[r2SCAN+rVV10] Si substituting for Se in free-standing monolayer 1T-HfSe2 (remark: not checked against measurements): formation energy when neutral (from diamond-structure Si and solid Se) = 4.73 eV
[rev-vdW-DF2] Ti_Mo–V_Te complex in free-standing monolayer 2H-MoTe2 (remark: a lower bound, as the guest's own compounds aren't counted; not checked against measurements): formation energy when neutral (Te-rich, with Ti from hcp Ti) = 1.06 eV
[hybrid DFT (HSE06)] intralayer Co interstitial in free-standing monolayer InSe (remark: a hybrid suits the metal reservoir poorly; not checked against measurements): formation energy when neutral (from hcp Co) = 1.55 eV
[hybrid DFT (HSE06)] Si_Mo–V_S complex in free-standing monolayer 2H-MoS2 (remark: a lower bound, as the guest's own compounds aren't counted; not checked against measurements): formation energy when neutral (Mo-rich, with Si from diamond-structure Si) = 3.84 eV, formation energy when neutral (S-rich, with Si from diamond-structure Si) = 2.38 eV
[rev-vdW-DF2] h-BN (monolayer, freestanding) with Ga_B and an adjacent H adatom (remark: depends on the cell's size; not checked against measurements): formation energy when neutral (from solid Ga, H2 gas and α-B) = 4.63 eV
[rev-vdW-DF2] OH on Se's site in free-standing monolayer GeSe (puckered) (remark: a lower bound, as the guest's own compounds aren't counted; not checked against measurements): formation energy when neutral (Ge-rich, with O from O2 gas and H from H2 gas) = -1.05 eV, formation energy when neutral (Se-rich, with O from O2 gas and H from H2 gas) = -0.76 eV
[rev-vdW-DF2] Co substituting for Zr in free-standing monolayer 1T-ZrSe2 (remark: depends on the cell's size; a carrier spreads over the cell; not checked against measurements): formation energy when neutral (from hcp Co and hcp Zr) = 4.37 eV
[rev-vdW-DF2] Ni on P's site in free-standing monolayer phosphorene (remark: not checked against measurements): formation energy when neutral (from fcc Ni and black P) = 1.01 eV, formation energy when neutral (with P from the monolayer itself and the rest from the elements) = 1.11 eV
[r2SCAN+rVV10] Ga on Mo's site in free-standing monolayer 2H-MoSe2 (remark: not checked against measurements): formation energy when neutral (from solid Ga and bcc Mo) = 3.90 eV
[hybrid DFT (HSE06)] S adatom on a freestanding 1T-phase PtSe2 monolayer (remark: depends on the cell's size; a hybrid suits the metal reservoir poorly; not checked against measurements): formation energy when neutral (from α-S) = 0.60 eV
[r2SCAN+rVV10] CF on S's site in free-standing monolayer 2H-WS2 (remark: not checked against measurements): formation energy when neutral (from graphite, F2 gas and α-S) = 0.62 eV
[hybrid DFT (HSE06)] Si on Ge's site in free-standing monolayer GeS (puckered) (remark: not checked against measurements): formation energy when neutral (from diamond-structure Si and diamond-structure Ge) = 0.25 eV